DFT results

- La3Fe2B2N3 in I4/mmm: r2SCAN+rVV10 density of states N(E) averaged over approximately EF ± 0.2 eV 0.288 states/eV per atom, spin polarisation of the electronic states near the Fermi level -5.67 %, largest on-site spin moment 2.117 μ_B
- Ti3MoRh2 in P4/mmm: vdW-DF3-opt1 density of states N(E) averaged over approximately EF ± 0.2 eV 0.711 states/eV per atom
- TiPdP, film with its surfaces parallel to the (001) planes, thickness: approx. 11 Å, indexing: ordered cell, substitution: V for outermost Ti: HSE06 density of states N(E) averaged over approximately EF ± 0.2 eV 0.187 states/eV per atom, spin polarisation of the electronic states near the Fermi level 66.92 %, largest on-site spin moment 2.287 μ_B
- Hf4IrAu(110) surface in P4/mmm, 9.1 Å thick film: r²SCAN density of states N(E) averaged over approximately EF ± 0.2 eV 0.712 states/eV per atom
- Mg5Pd4Sn in P4/mmm, (110) surface, 8.8 Å film: GGA-PBEsol density of states N(E) averaged over approximately EF ± 0.2 eV 0.386 states/eV per atom
- Zr8Au in I4/mmm: HSE06 density of states N(E) averaged over approximately EF ± 0.2 eV 0.979 states/eV per atom
- MgRhSi2(010) surface in Cmcm, 4.5 Å thick film: r2SCAN+D3(BJ)-ATM density of states N(E) averaged over approximately EF ± 0.2 eV 0.743 states/eV per atom
- Sc2SbS(11-20) surface in R3m, 9.3 Å thick film: GGA-PBEsol density of states N(E) averaged over approximately EF ± 0.2 eV 0.445 states/eV per atom